First-principles data

Task: estimate the r2SCAN+rVV10 result for a free-standing (001) slab of antipolar orthorhombic (Pbca) Hf₀.₅Zr₀.₅O₂ with 6 cation layers (indices in the a, b, c = 10.0, 5.2, 5.1 Å setting, Hf/Zr alternating plane by plane, after adsorption of 2 HF per side per 53 Å² cell) (remark: not checked against measurements; sensitive to the arrangement of H).
Answer: absolute value of the vacuum-level discontinuity across the film 0.00 eV

Task: estimate the LDA on r2SCAN+rVV10 geometries result for a free-standing (001) film of 6 cation layers cut from α-PbO2-type (Pbcn) TiO2 (indexed on a 4.5 × 5.5 × 4.9 Å cell, 2×1 cell, with 5 H2O taken up on each face per 50 Å² cell) (remark: not checked against measurements; some molecules are loosely bound and turn easily; sensitive to the arrangement of H).
Answer: absolute value of the vacuum-level discontinuity across the film 0.01 eV